Simulation summary

YAl2 (space group Fd-3m), Y vacancy next to an interstitial N atom by PBEsol (remark: not checked against measurements) → ΔEf relative to the most stable N site (Al-rich limit set by E_f = 0 for a native defect) 0.86 eV, ΔEf relative to the most stable N site (Y-rich limit set by E_f = 0 for a native defect) 3.25 eV, formation energy above that of the most favorable N site, for chemical potentials at the middle of their allowed range 2.06 eV